Computed values

ordered Cs2CdGe0.5Si0.5Te4 [No. 111]
functional: r2SCAN+rVV10
mass per unit volume: 5.18 g/cc
formation energy ΔEcp relative to the most competing phases: 5 meV per atom
cohesive energy of the solid: 2.93 eV per atom